- In$_6$P$_3$As$_2$Sb in P-4m2, neutral antisite Sb on the As sublattice ($\mathrm{Sb_{As}}$), supercell size: 24 atoms, reference: pure elements: revTPSS (remark: doubtful: it includes the strain energy of another functional's geometry) defect formation enthalpy ΔH$_f$ 0.58 eV
- ScAlN2 in R-3m, neutral Al-on-Sc antisite, 28-atom cell, from the pure elements: MACE-MPA-0 (machine-learned potential) defect formation enthalpy ΔH$_f$ 1.65 eV
- AuCu3-type ScIn$_3$, neutral In vacancy ($\mathrm{V_{In}}$), in the scandium-rich limit, using a cell of 32 atoms: AM05 (remark: doubtful: it includes the strain energy of another functional's geometry) defect formation enthalpy ΔH$_f$ 0.23 eV
- Hf$_3$TiC$_4$ in R-3m, neutral Hf vacancy ($\mathrm{V_{Hf}}$) (site 2 of 2), supercell size: 32 atoms, reference: pure elements: PBE (remark: doubtful: it includes the strain energy of another functional's geometry) defect formation enthalpy ΔH$_f$ 9.76 eV
- Mo4Se7Te in Pm, neutral Mo vacancy (site 2 of 4), 24-atom cell, from the pure elements: PBE+D3(BJ) defect formation enthalpy ΔH$_f$ 4.64 eV
- B2 CsH, neutral Cs vacancy ($\mathrm{V_{Cs}}$), in the hydrogen-rich limit, using a cell of 32 atoms: PET-OMat-S (machine-learned potential) defect formation enthalpy ΔH$_f$ 0.80 eV
- GeSi$_4$ in Cm, neutral Si vacancy ($\mathrm{V_{Si}}$) (site 2 of 5), in the silicon-rich limit, using a cell of 30 atoms: TPSS (remark: doubtful: it includes the strain energy of another functional's geometry) defect formation enthalpy ΔH$_f$ 3.49 eV
- FeCo$_2$Si in Fm-3m, neutral antisite Fe on the Si sublattice ($\mathrm{Fe_{Si}}$), supercell size: 32 atoms, reference: pure elements: PBEsol defect formation enthalpy ΔH$_f$ 1.34 eV